1. orthorhombic IrZr4C2 (Cmcm): r2SCAN meta-GGA ρλ product along the least favorable axis 51.4 ×10⁻¹⁶ Ω m²
2. triclinic C24H24N4O4Si (P-1): r2SCAN+rVV10 energy above the ground-state hull 201 meV atom⁻¹, cohesive energy of the solid 5.07 eV per atom, volumetric mass density 1.43 g cm⁻³
3. tetragonal SnSc5Se4 (I4/m): r2SCAN meta-GGA reflectance at a wavelength of 450 nm 36 %, reflectance at a wavelength of 550 nm 39 %, reflectance at a wavelength of 633 nm 36 %, reflectance at a wavelength of 650 nm 35 %
4. monoclinic Ir2Rh6V (C2/m): r2SCAN meta-GGA ΔEf -0.18 eV per atom